Calculations on amorphous Si38Ti38Hf24 oxide with r2SCAN meta-GGA (remark: a learned potential made the glass) yield a static dielectric constant of 12.468.
Calculations on amorphous Hf57Al36Zr7 oxide with r2SCAN meta-GGA (remark: a learned potential made the glass) yield a static dielectric constant of 16.775.
Calculations on amorphous Ta-Ge-O (cation ratio Ta:Ge = 64:36) with r2SCAN meta-GGA (remark: a learned potential made the glass) yield a static dielectric constant of 13.071.
Calculations on amorphous Ta-Ti-Al-O (cation ratio Ta:Ti:Al = 61:26:13) with r2SCAN meta-GGA (remark: a learned potential made the glass) yield a static dielectric constant of 17.949.
With r2SCAN meta-GGA, we obtain for amorphous germanium-silicon-selenium (45 at.% Ge, 18 at.% Si and 37 at.% Se) (remark: a learned potential made the glass) a static dielectric constant of 14.318.
With r2SCAN meta-GGA, we obtain for amorphous Al-Si-B-Y-O (cation ratio Al:Si:B:Y = 57:26:10:7) (remark: a learned potential made the glass) a static dielectric constant of 6.838.
With r2SCAN meta-GGA, we obtain for amorphous La-doped Ta2O5 (23 cation % La) (remark: a learned potential made the glass) a static dielectric constant of 20.337.
Calculations on amorphous Al55Na27Zr18 oxide with r2SCAN meta-GGA (remark: a learned potential made the glass) yield a static dielectric constant of 8.940.
With r2SCAN meta-GGA, we obtain for amorphous Si24.7Mg18.6O34N22.7 (remark: a learned potential made the glass) a static dielectric constant of 7.909.
Calculations on amorphous In-Sn-W-O (cation ratio In:Sn:W = 66:24:10) with r2SCAN meta-GGA (remark: a learned potential made the glass) yield a static dielectric constant of 15.747.
With r2SCAN meta-GGA, we obtain for amorphous In-Sn-Hf-O (cation ratio In:Sn:Hf = 75:15:10) (remark: a learned potential made the glass) a static dielectric constant of 16.292.
With r2SCAN meta-GGA, we obtain for amorphous Si19.3Al14.4Ca10.1O28.1N28.1 (remark: a learned potential made the glass) a static dielectric constant of 9.338.
With r2SCAN meta-GGA, we obtain for amorphous Zr-Al-Hf-Y-O (cation ratio Zr:Al:Hf:Y = 39:25:25:11) (remark: a learned potential made the glass) a static dielectric constant of 21.007.
With r2SCAN meta-GGA, we obtain for amorphous Hf-Si-Lu-O (cation ratio Hf:Si:Lu = 58:32:10) (remark: a learned potential made the glass) a static dielectric constant of 12.134.
Calculations on amorphous Si57Ge29Ca14 oxide with r2SCAN meta-GGA (remark: a learned potential made the glass) yield a static dielectric constant of 5.878.
Calculations on amorphous B54C33N13 at 2.160 g/cm³ with r2SCAN meta-GGA (remark: a learned potential made the glass) yield a static dielectric constant of 11.541.